DFT results

We ran r²SCAN on orthorhombic Ta$_{2}$O$_{5}$ in No. 65 (biaxially strained by +1.6% in the (010) plane) and found that its maximum distance from Ta to its first-shell neighbors is 2.182 Å and its perpendicular strain ε$_{⊥}$ along the (010) normal is -0.938 %.

We ran r²SCAN on Ta5V in Cmmm (+2.25% biaxial strain in the (010) plane) and found that its maximum distance from Ta to its first-shell neighbors is 3.405 Å and its perpendicular strain ε$_{⊥}$ along the (010) normal is -2.685 %.

We ran r²SCAN on TaNb3AsBi3 in Pmm2 (-1.2% uniaxial strain along [010]) and found that its maximum distance from Ta to its first-shell neighbors is 2.854 Å and its average lateral strain is 0.499 %.

When TaB in Cmcm is calculated with r²SCAN, the maximum distance from Ta to its first-shell neighbors is 2.560 Å.

When orthorhombic ordered Ta$_{0.5}$Nb$_{0.5}$As$_{0.5}$P$_{0.5}$ in No. 25 (biaxially strained by -3% in the (001) plane) is calculated with r²SCAN, the maximum distance from Ta to its first-shell neighbors is 2.599 Å and the perpendicular strain ε$_{⊥}$ along the (001) normal is 3.078 %.

We ran r²SCAN on monoclinic ordered Zr$_{0.5}$Ti$_{0.5}$Ta$_{2}$Mo$_{3}$ in No. 12 (at a pressure of 5 GPa) and found that its maximum distance from Ta to its first-shell neighbors is 2.783 Å and its (V − V$_{0}$)/V$_{0}$ is -2.266 %.

We ran r²SCAN on monoclinic ordered InTa$_{0.5}$Nb$_{0.5}$O$_{4}$ in No. 3 (biaxially strained by -0.75% in the (010) plane) and found that its maximum distance from Ta to its first-shell neighbors is 2.128 Å and its perpendicular strain ε$_{⊥}$ along the (010) normal is 0.800 %.